{"compound": "wurtzite gallium mononitride", "space_group": "P6_3mc", "system": "Ti_i center, spin-3/2 defect with charge +1 in a roughly C_3v configuration", "method": "HSE06 hybrid DFT", "remark": "the ground state is unsure", "net spin on all the Ga atoms [electrons]": 0.44, "net spin on all the N atoms [electrons]": 0.61, "net spin on all the Ti atoms [electrons]": 1.95}
{"compound": "diamond cubic elemental silicon", "space_group": "Fd-3m", "system": "nearest-neighbor Ga_Si–Sn_Si pair, spin-1/2 defect with charge 0 in a roughly C_3v configuration", "method": "PBEsol on HSE06 geometries", "remark": "probably depends on the cell's size", "net spin on all the Ga atoms [electrons]": 0.08, "net spin on all the Si atoms [electrons]": 0.81, "net spin on all the Sn atoms [electrons]": 0.11}